Computed values

[HSE06+BSE] In1 O4 P1 (I-4): electron–hole binding energy of the lowest direct excitonic state = 1.356 eV, E_X (lowest bright state) = 4.514 eV, refractive index at 589 nm including excitonic effects = 1.655 [expt.: In1 O4 P1 (orthorhombic, Cmcm): refractive index = 1.608 (least principal value)]